Calculated properties

DFT (PBEsol) run on monoclinic Ca3LaPt8 in Cm finished: electronic density of states near the Fermi level (within about 0.4 eV) = 0.594 states/eV per atom
r2SCAN+rVV10 run on trigonal ZrPdTe4 in P-3m1, Te_{Zr}^× defect, 24-atom supercell finished: electronic density of states near the Fermi level (within about 0.4 eV) = 0.386 states/eV per atom